According to r2SCAN, Al1 Zn1 in P4/mmm has a width of the photon-energy range with indefinite permittivity of 0.00 eV, a C* value in CIELAB colour space of 8, a L* of 90, a CIELAB red–green component of -3, a b* color value (+ yellow, − blue) of -7 and a smallest eigenvalue of the plasma frequency tensor of 12.06 eV.

According to r2SCAN, Hf1 N4 Sc1 Ti2 in P63/mmc has a width of the photon-energy range with indefinite permittivity of 0.00 eV, a C* value in CIELAB colour space of 38, a L* of 75, a CIELAB red–green component of 9, a b* color value (+ yellow, − blue) of 37 and a smallest eigenvalue of the plasma frequency tensor of 3.52 eV.

At the r2SCAN level, ordered Ba0.5Sr0.5Cu2As2 in P4mm shows a width of the photon-energy range with indefinite permittivity of 0.24 eV, a C* value in CIELAB colour space of 12, a L* of 61, a CIELAB red–green component of 4, a b* color value (+ yellow, − blue) of -11 and a smallest eigenvalue of the plasma frequency tensor of 2.27 eV.

At the r2SCAN+rVV10 level, Ca1 P2 Pd2 in I4/mmm shows a width of the photon-energy range with indefinite permittivity of 0.00 eV, a C* value in CIELAB colour space of 4, a L* of 71, a CIELAB red–green component of -1, a b* color value (+ yellow, − blue) of 4 and a smallest eigenvalue of the plasma frequency tensor of 4.48 eV.

According to r2SCAN+rVV10, Bi3 Cu1 Mg2 Pd3 in P3m1 has a width of the photon-energy range with indefinite permittivity of 0.00 eV, a C* value in CIELAB colour space of 11, a L* of 68, a CIELAB red–green component of 10, a b* color value (+ yellow, − blue) of -4 and a smallest eigenvalue of the plasma frequency tensor of 4.37 eV.

According to r2SCAN, Ca3 Zn2 in P4/mbm has a width of the photon-energy range with indefinite permittivity of 0.00 eV, a C* value in CIELAB colour space of 1, a L* of 90, a CIELAB red–green component of -1, a b* color value (+ yellow, − blue) of 1 and a smallest eigenvalue of the plasma frequency tensor of 3.80 eV.

At the r2SCAN level, Al4 Ca1 Li1 in F-43m shows a width of the photon-energy range with indefinite permittivity of 0.00 eV, a C* value in CIELAB colour space of 11, a L* of 80, a CIELAB red–green component of 11, a b* color value (+ yellow, − blue) of -2 and a smallest eigenvalue of the plasma frequency tensor of 6.59 eV.

According to r2SCAN, Ba1 Ru2 Sn2 in Fddd has a width of the photon-energy range with indefinite permittivity of 0.00 eV, a C* value in CIELAB colour space of 5, a L* of 75, a CIELAB red–green component of 1, a b* color value (+ yellow, − blue) of 5 and a total solar absorptance of a smooth, flat surface of 51 %.

According to r2SCAN+rVV10, Au1 P1 Sn2 in R-3m has a width of the photon-energy range with indefinite permittivity of 0.00 eV, a C* value in CIELAB colour space of 2, a L* of 88, a CIELAB red–green component of 2, a b* color value (+ yellow, − blue) of -1 and a smallest eigenvalue of the plasma frequency tensor of 7.33 eV.

According to r2SCAN, Ni2 Si2 Sr1 in I4/mmm has a width of the photon-energy range with indefinite permittivity of 0.00 eV, a C* value in CIELAB colour space of 12, a L* of 85, a CIELAB red–green component of -2, a b* color value (+ yellow, − blue) of 12 and a smallest eigenvalue of the plasma frequency tensor of 3.33 eV.

At the r2SCAN level, B2 Co1 Mo2 in Immm shows a width of the photon-energy range with indefinite permittivity of 0.00 eV, a C* value in CIELAB colour space of 3, a L* of 80, a CIELAB red–green component of 0.00, a b* color value (+ yellow, − blue) of 2 and a smallest eigenvalue of the plasma frequency tensor of 3.65 eV.

At the r2SCAN level, P8 Th7 in Fm-3m shows a width of the photon-energy range with indefinite permittivity of 0.00 eV, a C* value in CIELAB colour space of 1, a L* of 61, a CIELAB red–green component of -1, a b* color value (+ yellow, − blue) of -1 and a smallest eigenvalue of the plasma frequency tensor of 3.63 eV.

According to r2SCAN+rVV10, Bi2 Ca1 in Cmcm has a width of the photon-energy range with indefinite permittivity of 0.46 eV, a C* value in CIELAB colour space of 5, a L* of 80, a CIELAB red–green component of 5, a b* color value (+ yellow, − blue) of 1 and a smallest eigenvalue of the plasma frequency tensor of 1.81 eV.

At the r2SCAN level, C1 Mo2 Si2 Y1 in P4/mmm shows a width of the photon-energy range with indefinite permittivity of 0.00 eV, a C* value in CIELAB colour space of 11, a L* of 79, a CIELAB red–green component of -2, a b* color value (+ yellow, − blue) of 10 and a smallest eigenvalue of the plasma frequency tensor of 3.89 eV.

According to r2SCAN, Ge1 Pt1 Sr1 in Pnma has a width of the photon-energy range with indefinite permittivity of 0.00 eV, a C* value in CIELAB colour space of 13, a L* of 73, a CIELAB red–green component of 1, a b* color value (+ yellow, − blue) of 13 and a smallest eigenvalue of the plasma frequency tensor of 2.95 eV.

According to r2SCAN+rVV10, Ba1 Cu2 Sb2 in I4/mmm has a width of the photon-energy range with indefinite permittivity of 0.00 eV, a C* value in CIELAB colour space of 6, a L* of 76, a CIELAB red–green component of -1, a b* color value (+ yellow, − blue) of 6 and a smallest eigenvalue of the plasma frequency tensor of 2.82 eV.